With ωB97M-V without VV10//ωB97X-D3(BJ), we obtain for gaseous Ta(CH2SiMe3)Cl4 (name: tetrachloro(trimethylsilylmethyl)tantalum) (remark: not checked against measurements) an isotropic static electronic polarizability of 26.0 Å^3.

With ωB97M-V without VV10//ωB97X-D3(BJ), we obtain for gaseous Mg(SiMe3)2 (name: bis(trimethylsilyl)magnesium) (remark: not checked against measurements) an isotropic static electronic polarizability of 27.1 Å^3.